KCoO2 (#129) (+2% equibiaxial strain in (001)) was studied in HSE06 (remark: not the ground state), where its largest single-site spin moment (m_max) equals 2.914 μ_B, its E_strained − E_unstrained equals 6.643 meV per atom and its half-trace of the in-plane stress tensor (compression negative) equals 3.602 GPa.

Au3TaTe4 (P-43m) was studied in PBEsol (remark: without LO-TO splitting), where its ω_max(Γ) equals 190 cm⁻¹.

V2MoRh (#225) was studied in PET-OMat-S (machine-learned potential), where its average volume per atom equals 14.1 Å3/atom.

TiTaNi2Al4 (#25) (-2% [001] uniaxial strain) was studied in PBEsol, where its average volume per atom equals 14.1 Å3/atom.

Within rVV10, Kr (P63/mmc) (at 2 GPa) (remark: without LO-TO splitting) is found to have an ω_max(Γ) of 101 cm⁻¹.

Within AM05, ZrTiNbN3 (I4mm) is found to have a density of states within about 0.4 eV of the Fermi energy of 0.440 states/eV per atom.

Within r2SCAN, La3Sn (#221) is found to have a density of states within about 0.2 eV of the Fermi energy of 1.292 states/eV per atom, a Drude plasma energy ħω_p averaged over directions of 4.223 eV and a ρ_0λ averaged over transport directions of 11.25 10⁻¹⁶ Ω m².

Ti2NbNi (#123) was studied in r2SCAN, where its density of states within about 0.2 eV of the Fermi energy equals 1.069 states/eV per atom, its avg. Fermi velocity v_F equals 3.070 10⁵ m/s, its Drude plasma energy ħω_p averaged over directions equals 5.165 eV, its in-plane Drude plasma frequency equals 5.804 eV, its intraband plasma frequency ω_p (E ∥ c) equals 3.555 eV and its ρ_0λ averaged over transport directions equals 7.408 10⁻¹⁶ Ω m².

Within PET-MAD-S 1.6 (machine-learned potential), Zr3Ir2RhAl3 (P-62m) is found to have a lowest zone-center optical phonon frequency (negative if imaginary) of 122.4 cm⁻¹.

CaMnF6 (#148) was studied in SevenNet-l3i5 (machine-learned potential) (remark: without LO-TO splitting), where its ω_max(Γ) equals 594 cm⁻¹.

β-MoGe2 (#139) (+0.8% [001] uniaxial strain) was studied in r2SCAN, where its mean lateral strain ε_lat equals -0.152 %.

Ag2HgSiTe2Se2 (#7) was studied in PBEsol, where its calculated density equals 6.463 g/cc, its avg. NN distance r_NN equals 2.481 Å, its lattice parameter a equals 7.123 Å, its cell parameter along the b axis equals 7.320 Å, its c-axis lattice parameter equals 11.02 Å and its lattice parameter β (conventional cell) equals 129.9 deg.

Within LDA, LuRhH6 (R-3m) is found to have an average volume per atom of 7.4 Å3/atom.

Mg2LiAlSe4 (#8) was studied in r2SCAN, where its calculated density equals 3.337 g/cc, its avg. NN distance r_NN equals 2.442 Å, its lattice parameter a equals 15.07 Å, its cell parameter along the b axis equals 4.080 Å, its c-axis lattice parameter equals 7.274 Å and its lattice parameter β (conventional cell) equals 117.6 deg.

Within vdW-DF2, PbZn3SSe3 (#156) (remark: doubtful: it includes the strain energy of another functional's geometry) is found to have a formation energy per atom of -0.68 eV per atom.

WVC (P-3m1) was studied in PBEsol, where its lowest zone-center optical phonon frequency (negative if imaginary) equals 81.90 cm⁻¹, its ρ_ab (phonon-limited, 300 K) equals 12.35 μΩ-cm, its c-axis resistivity due to electron-phonon scattering at 300 K equals 9.748 μΩ-cm, its λ_ep equals 0.303 and its 300 K electron mean free path equals 8.807 nm.